We ran r²SCAN+rVV10 on the reaction Hf(NMe2)4 → C8H23HfN4* + H* (by C-H scission; Hf(NMe2)4 = tetrakis(dimethylamido)hafnium) at a full inhibitor layer of trichloro(propyl)silane (bound by Si(nPr)Cl3 → SiC3H7* + 3 Cl*; 1.3 per nm²), less one molecule per cell, on bare W(110) surface (cell footprint 1.48 nm²) (remark: the inhibitors move aside, over an unknown barrier) and found that its Bader charge of the reacting W atom at the transition state is 0.22 e, its Bader charge of the reacting C atom at the transition state is 0.16 e and its Bader charge of the reacting H atom at the transition state is -0.15 e.